Within r²SCAN+rVV10, Bi$_5$Ba$_8$Te (space group No. 82) is found to have a mean atomic volume of 42.2 Å³/atom.

Ga$_4$ZnSr$_5$ (space group No. 123) was studied in DFT (r2SCAN), where its mean atomic volume equals 29.2 Å³/atom.

Within DFT (r2SCAN), Co$_6$MoV (space group No. 187) is found to have a mean atomic volume of 11.0 Å³/atom.

Bi$_2$AgPd$_6$ (space group No. 12) was studied in DFT (r2SCAN), where its mean atomic volume equals 17.4 Å³/atom.

Nb$_3$MnCa$_3$N$_8$ (space group No. 166) was studied in DFT (r2SCAN), where its mean atomic volume equals 12.4 Å³/atom.

Mn$_2$Yb$_5$O$_{12}$ (space group No. 12) was studied in r²SCAN+U, where its mean atomic volume equals 12.0 Å³/atom.

Within DFT (r2SCAN), UScCa$_2$S$_6$ (space group No. 14) is found to have a mean atomic volume of 23.1 Å³/atom.

Within r²SCAN+U, Np$_2$SrCsO$_7$ (space group No. 12) is found to have a mean atomic volume of 18.1 Å³/atom.

UCs$_3$Br$_6$ (space group No. 14) was studied in r²SCAN+U, where its mean atomic volume equals 46.1 Å³/atom.

Within DFT (r2SCAN), Ga$_8$Rh$_3$Sc$_3$ (space group No. 71) is found to have a mean atomic volume of 16.7 Å³/atom.

FePbBrCl$_4$ (space group No. 2) was studied in r²SCAN+U+rVV10, where its mean atomic volume equals 29.8 Å³/atom.

Hf$_4$GaC$_2$Bi (space group No. 187) was studied in DFT (r2SCAN), where its mean atomic volume equals 17.1 Å³/atom.

ordered Sr$_{0.25}$Ca$_{0.75}$Ge$_{0.25}$Si$_{0.75}$ (space group No. 25) was studied in DFT (r2SCAN), where its mean atomic volume equals 25.0 Å³/atom.

AuBa$_2$TeSe$_5$ (space group No. 36) was studied in r²SCAN+rVV10, where its mean atomic volume equals 28.7 Å³/atom.

Within DFT (r2SCAN), Zn$_3$Mn$_2$Ti$_4$C$_3$ (space group No. 15) is found to have a mean atomic volume of 12.8 Å³/atom.

Al$_2$Au$_4$Mg$_3$ (space group No. 12) was studied in DFT (r2SCAN), where its mean atomic volume equals 17.8 Å³/atom.